We ran r2SCAN meta-GGA on a Zn atom (bonded to 5 O at 1.94 to 2.22 Å) in amorphous In-Zn oxide (In:Zn = 1:3) (defect-free, quenched sample 2) (remark: such values missed their lab check; a learned potential made the glass) and found that its ⁶⁷Zn quadrupole coupling constant (C_Q) is -10.6 MHz and its EFG asymmetry parameter η is 0.48.
When a Zn atom (bonded to 4 O at 1.90 to 2.00 Å) in amorphous InGaZnO₄ cooled from the melt at 3 K/ps (defect-free, melt-quenched sample 3) is calculated with LAK on r2SCAN geometries (remark: such values missed their lab check; a learned potential made the glass), the ⁶⁷Zn quadrupole coupling constant (C_Q) is -18.4 MHz.
When a Zn atom (bonded to 4 O at 1.94 to 2.04 Å) in amorphous In-Zn-O with In:Zn = 1:5 (defect-free, melt-quenched sample 2) is calculated with HSE06 on r2SCAN geometries (remark: such values missed their lab check; a learned potential made the glass), the ⁶⁷Zn quadrupole coupling constant (C_Q) is -17.9 MHz.
We ran HSE06 on r2SCAN geometries on a Zn atom (bonded to 4 O; 2.77 Å from the defect) at interstitial H (charge -1; as H on metal; nearest metals In at 2.0 Å, In at 2.1 Å, In at 2.3 Å, Zn at 2.8 Å and Ga at 3.4 Å) in a-InGaZnO (In:Ga:Zn = 5:1:3) (remark: such values missed their lab check; a learned potential made the glass; usually not the lowest form at this charge) and found that its ⁶⁷Zn quadrupole coupling constant (C_Q) is 22.3 MHz.
When a Zn atom (with a share of the trapped electrons; neighbours O at 1.97, 2.02 and 2.14 Å; nearest metal Zn at 2.55 Å; 1.67 Å from the defect) at an O vacancy (charge 0; the missing O was bonded to 4 Zn; nearest metals Zn at 1.7 Å, Zn at 1.9 Å, Zn at 1.9 Å, Zn at 3.0 Å and In at 3.4 Å) in a-InGaZnO (In:Ga:Zn = 1:1:4) is calculated with r2SCAN meta-GGA (remark: such values missed their lab check; a learned potential made the glass), the ⁶⁷Zn quadrupole coupling constant (C_Q) is 22.8 MHz and the EFG asymmetry parameter η is 0.46.
When a Zn atom (bonded to 4 O; 3.80 Å from the defect) at an O vacancy (charge 0; the missing O was bonded to 1 In, 1 Ga and 2 Zn; nearest metals Ga at 1.7 Å, In at 1.8 Å, Zn at 1.9 Å, Zn at 2.8 Å and Zn at 2.9 Å) in a-InGaZnO (In:Ga:Zn = 5:1:6) is calculated with r2SCAN meta-GGA (remark: such values missed their lab check; a learned potential made the glass), the ⁶⁷Zn quadrupole coupling constant (C_Q) is 22.1 MHz and the EFG asymmetry parameter η is 0.62.
When a Zn atom (bonded to 4 O and 1 H; to 5 O without the defect; 2.16 Å from the defect) at an O vacancy holding one H (charge +1; as H on metal; the missing O was bonded to 2 In, 1 Ga and 1 Zn; nearest metals In at 2.1 Å, Zn at 2.2 Å, In at 2.2 Å, Ga at 2.5 Å and Zn at 3.0 Å) in a-InGaZnO (In:Ga:Zn = 2:1:1) is calculated with LAK on r2SCAN geometries (remark: such values missed their lab check; a learned potential made the glass), the ⁶⁷Zn quadrupole coupling constant (C_Q) is 24.4 MHz.
We ran LAK on r2SCAN geometries on a Zn atom (bonded to 4 O; 2.98 Å from the defect) at an O vacancy holding one H (charge +1; as H on metal; the missing O was bonded to 2 In and 1 Zn; nearest metals In at 1.9 Å, In at 2.2 Å, Zn at 3.0 Å, Ga at 3.2 Å and In at 3.7 Å) in amorphous In-Ga-Zn oxide (In:Ga:Zn = 3:1:1) (remark: such values missed their lab check; a learned potential made the glass; includes a lasting rearrangement of the glass) and found that its ⁶⁷Zn quadrupole coupling constant (C_Q) is -23.9 MHz.
When a Zn atom (bonded to 4 O at 1.89 to 2.11 Å) in a-InGaZnO (In:Ga:Zn = 3:1:2) (defect-free, melt-quenched sample 4) is calculated with LAK on r2SCAN geometries (remark: such values missed their lab check; a learned potential made the glass), the ⁶⁷Zn quadrupole coupling constant (C_Q) is 29.8 MHz.
When a Zn atom (bonded to 4 O at 1.95 to 2.04 Å) in a-InGaZnO (In:Ga:Zn = 2:2:1) (defect-free, melt-quenched sample 4) is calculated with r2SCAN with semicore states (remark: such values missed their lab check; a learned potential made the glass), the ⁶⁷Zn quadrupole coupling constant (C_Q) is -4.5 MHz.
We ran HSE06 on r2SCAN geometries on a Zn atom (bonded to 4 O at 1.86 to 2.13 Å) in a-InGaZnO (In:Ga:Zn = 4:2:3) (defect-free, melt-quenched sample 6) (remark: such values missed their lab check; a learned potential made the glass) and found that its ⁶⁷Zn quadrupole coupling constant (C_Q) is 30.9 MHz.
We ran r2SCAN with semicore states on a Zn atom (bonded to 4 O at 1.91 to 2.15 Å) in a-InGaZnO (In:Ga:Zn = 4:1:1) (defect-free, melt-quenched sample 2) (remark: such values missed their lab check; a learned potential made the glass) and found that its ⁶⁷Zn quadrupole coupling constant (C_Q) is 36.7 MHz.
We ran LAK on r2SCAN geometries on a Zn atom (bonded to 4 O; 3.89 Å from the defect) at an O vacancy holding one H (charge +1; as H on metal; the missing O was bonded to 2 In and 1 Zn; nearest metals In at 1.9 Å, Zn at 2.3 Å, In at 2.6 Å, Ga at 2.9 Å and Ga at 3.3 Å) in amorphous In-Ga-Zn oxide (In:Ga:Zn = 3:2:1) (remark: such values missed their lab check; a learned potential made the glass; includes a lasting rearrangement of the glass) and found that its ⁶⁷Zn quadrupole coupling constant (C_Q) is 23.9 MHz.
We ran HSE06 on r2SCAN geometries on a Zn atom (bonded to 3 O; to 4 O without the defect; 1.51 Å from the defect) at an O vacancy (charge 0; the missing O was bonded to 1 In and 3 Zn; nearest metals Zn at 1.5 Å, Zn at 1.6 Å, In at 2.0 Å, Zn at 3.1 Å and Ga at 3.6 Å) in amorphous In-Ga-Zn oxide (In:Ga:Zn = 2:1:2) (remark: such values missed their lab check; a learned potential made the glass) and found that its ⁶⁷Zn quadrupole coupling constant (C_Q) is 17.6 MHz.
When a Zn atom (bonded to 4 O; 3.81 Å from the defect) at an O vacancy holding one H (charge -1; as H on metal; the missing O was bonded to 3 In and 1 Zn; nearest metals Zn at 1.9 Å, In at 2.2 Å, In at 2.6 Å, In at 3.1 Å and Zn at 3.7 Å) in a-InGaZnO (In:Ga:Zn = 1:1:2) is calculated with r2SCAN meta-GGA (remark: such values missed their lab check; a learned potential made the glass; metals trap two of the electrons, and in HSE06 such forms are almost never as stable as charge +1; includes a lasting rearrangement of the glass), the ⁶⁷Zn quadrupole coupling constant (C_Q) is -14.5 MHz and the EFG asymmetry parameter η is 0.71.
We ran HSE06 on r2SCAN geometries on a Zn atom (bonded to 4 O; 3.85 Å from the defect) at interstitial H (charge -1; as a hydroxyl; nearest metals Zn at 2.4 Å, Ga at 2.4 Å, Ga at 2.9 Å, Ga at 3.1 Å and Ga at 3.6 Å) in amorphous Ga-Zn-O with Ga:Zn = 5:1 (remark: such values missed their lab check; a learned potential made the glass; metals trap two of the electrons, and in HSE06 such forms are almost never as stable as charge +1; includes a lasting rearrangement of the glass) and found that its ⁶⁷Zn quadrupole coupling constant (C_Q) is -20.9 MHz.